DFT results

compound & symmetry & system & method & remark & magnetic moment per atom [μB per atom] \\
\hline
PdCrAs & Pnma & - & DFT-PBEsol & - & 1.0 \\
GdBaO$_{2}$ (11$\bar{2}$0) surface & R$\bar{3}$m & t$_{film}$ = 5.3 Å & PBEsol+SOC & - & 1.9 \\
CuGdO$_{3}$ (1 0 0) surface & Pnma & t$_{film}$ = 6.2 Å & DFT-HSE06 & - & 1.4 \\
MnRuCoSn & F-43m & - & DFT-HSE06 & - & 1.2 \\
AgV$_{4}$S$_{8}$ (0 0 1) surface & I$\bar{4}$m2 & t$_{film}$ = 4.8 Å & DFT-HSE06 & - & 0.4 \\
VZn8 & I4/mmm & - & vdW-DF2 & - & 0.2 \\
Pd$_{8}$Fe$_{2}$Cr & C2/m & - & DFT-r2SCAN & not the ground state & 1.1 \\
Rh$_{5}$Cr$_{2}$V & I4/mmm & - & DFT-r2SCAN & doubtful & 0.4 \\